Calculations on LaSc4Pd5 [P4/mmm] with r2SCAN yield a states at the Fermi level per eV per atom of its element (La 5d) of 0.87, a states at the Fermi level per eV per atom of its element (La 4f) of 0.079, a states at the Fermi level per eV per atom of its element (Sc 3d) of 0.57 and a states at the Fermi level per eV per atom of its element (Pd 4d) of 0.13.

Calculations on cubic HfZrMoPd [F-43m, no. 216] with r2SCAN yield an absorption of a small sphere in water (400 to 700 nm) of 15 μm²/μm³ and an absorption of a small sphere in water (700 to 1350 nm) of 3.2 μm²/μm³.

With r2SCAN, we obtain for orthorhombic Sr4Ag3In [Pmm2, no. 25] an elastic constant (C44) of 17.6 GPa, an elastic constant (C55) of 14.2 GPa and an elastic constant (C66) of 19.7 GPa.

With r2SCAN+SOC, we obtain for orthorhombic Ba2BiAlSe5 [Cmc21, no. 36] a valence spin splitting of 22 meV, a conduction spin splitting of 29 meV and a conduction spin splitting coefficient α of 0.30 eV Å.

Calculations on orthorhombic YCu2In5 [Immm, no. 71] with r2SCAN yield a width of hyperbolic range of 0.00 eV and a mean interband ε2 from 800 to 2500 nm of 58.

Calculations on Zn2SnSiAs4 [I-4] with r2SCAN shifted to the HSE06 gap yield a refractive index at long wavelengths of 3.34, an electronic permittivity of 11.2, a refractive index at 589 nm of 4.06, a birefringence at long wavelengths of 0.002, a birefringence at 589 nm of 0.061 and an onset of direct absorption at 1 per μm of 1.44 eV.

With r2SCAN, we obtain for trigonal FeCo3Ga2 [P-3m1, no. 164] a formation energy of -0.22 eV per atom.

Calculations on monoclinic Sc3MoN4 [P2/c, no. 13] with r2SCAN yield a field gradient Vzz (Mo) of 2.93 ×10²¹ V/m², a field gradient's asymmetry (Mo) of 0.25, a quadrupole coupling size (Mo) of 1.56 MHz and a highest NQR line (Mo) of 0.462 MHz.